Computed values

With r²SCAN+U, we obtain for tetragonal K2NiAlO4 (I-4, #82) a mean atomic volume of 15 Å3/atom.

Calculations on tetragonal Co5AlSi2 (P4/mmm, #123) with PBEsol+DMFT at 600 K with a fixed double counting, paramagnetic yield a DMFT-calculated electronic gap of the paramagnet of 0.0 eV, a largest DMFT instantaneous on-site magnetic moment (z component) of 1.79 μB and a DMFT long-time local moment along one axis in the paramagnetic state, maximum over sites of 1.50 μB.

With derived from G0W0 from HSE06, we obtain for monoclinic Cs4WS5 (P21, #4) (start: HSE06) a G0W0 correction to the HSE06 band gap of 1.09 eV.

With r²SCAN, we obtain for monoclinic SrTiO2(TeO3) (P21/c, #14) a formation energy from the elements of -2.5 eV/atom.

Calculations on trigonal Mg2CdBi2 (P-3m1, #164) with r²SCAN+rVV10 yield a G-modulus of 6 GPa and a Young modulus of 16 GPa.

Calculations on orthorhombic Sc6MnNi (Pnma, #62) with r²SCAN yield a mean atomic volume of 21 Å3/atom.

With r²SCAN, we obtain for Li3BaHoO4 (Pnma) a formation energy from the elements of -2.7 eV/atom.

Calculations on monoclinic CuSnO3 (copper stannate) (Cc, #9) with r²SCAN+U yield a G-modulus of 73 GPa and a Young modulus of 193 GPa.

Calculations on orthorhombic NaFe4In2SbO12 (Pmna, #53) with r²SCAN+U yield a bulk modulus B0 of 171 GPa.

With r²SCAN, we obtain for trigonal Rh5AuC4 (P3, #143) a density of 9.95 g/cm3, a formation energy ΔEcp relative to the most competing phases of 76 meV per atom, an E_coh of 6.03 eV/atom and a total DOS at the Fermi energy of 0.77 per eV per atom.

With HSE06, we obtain for KIrO4 (I41/amd) a computed E_gap of 2.0 eV.

Calculations on MgTcO3 (R-3) with r²SCAN yield a maximum on-site magnetic moment of 1.66 μB, a saturation magnetisation μ_0M_s of 0.00 T and an energy advantage of parallel spin alignment over the best alternative arrangement of -115 meV per magnetic atom.

With r²SCAN, we obtain for orthorhombic TiCrGe (Pnma, #62) a lowest Γ-point optical vibrational wavenumber of 105 1/cm and a highest Γ-point phonon frequency without LO–TO splitting of 326 1/cm.

Calculations on tetragonal Rb2Li10Ca7B48F12 (P4/mmm, #123) with r²SCAN+rVV10 yield a magnetic moment per atom of 0.0 μB per atom.

With r²SCAN, we obtain for ZrAl3-type Pd3Tl (I4/mmm) a relative surplus of electronic states immediately below the Fermi energy over those immediately above of 72 % and a density of states on the low-DOS side of the Fermi energy of 0.13 per eV per atom.

Calculations on RuB (P-6m2) with r²SCAN yield a density of 9.24 g/cm3, a formation energy ΔEcp relative to the most competing phases of -58 meV per atom, an E_coh of 6.60 eV/atom and a total DOS at the Fermi energy of 0.25 per eV per atom.

Calculations on the (010) surface of Ti3BC2 (Cmcm) with r²SCAN yield an electron work function of 4.3 eV.

With r²SCAN, by a search for non-collinear orders, we obtain for trigonal Nb2V4O9 (P3c1, #158) a net magnetisation with non-collinear spins allowed of 0.00 μB per formula unit.

With r²SCAN, we obtain for tetragonal ScInN2 (P4/mmm, #123) a formation energy from the elements of -1.0 eV/atom.

Calculations on Hf6V2Ge (C2/m) with r²SCAN yield a density of 11.57 g/cm3, a formation energy ΔEcp relative to the most competing phases of 64 meV per atom, an E_coh of 5.89 eV/atom and a total DOS at the Fermi energy of 0.80 per eV per atom.

Calculations on hexagonal MoFeSi (P-62m, #189) with r²SCAN yield a maximum on-site magnetic moment of 2.31 μB, a saturation magnetisation μ_0M_s of 0.78 T, an absolute spin polarisation at the Fermi level of 6 % and an energy advantage of parallel spin alignment over the best alternative arrangement of 4.6 meV per magnetic atom.

Calculations on hexagonal Zr2Ta2Mn3 (P6/mmm, #191) with r²SCAN yield a noncollinear stabilization energy relative to the most stable collinear configuration of 0.0 meV per magnetic atom, an energy gain of noncollinear order at fixed geometry of 0.0 meV per magnetic atom, a stabilisation energy of non-coplanar magnetic order with respect to the lowest-energy planar or collinear order of 0.0 meV per magnetic atom, a stabilisation energy of the lowest-energy order found (collinear or non-collinear) with respect to the candidate's own magnetic order of 0.0 meV per magnetic atom, a net magnetic moment per magnetic atom with unconstrained spin directions of 0.80 μB and a net magnetization μ₀M with unconstrained spin directions of 0.23 T.

With r²SCAN+DMFT at 600 K with a fixed double counting, we obtain for Mo2Mn4Zn5Al2B2 (Cmmm) (double counting: fixed, kelvin: 600) a magnetic-ion contribution to the states at the poorer edge of the DMFT gap (0 if there is no gap or a wide band sets it) of 0.00 %.

With r²SCAN+rVV10, we obtain for trigonal Co2Al2S5 (P3m1, #156) a formation energy from the elements of -0.8 eV/atom.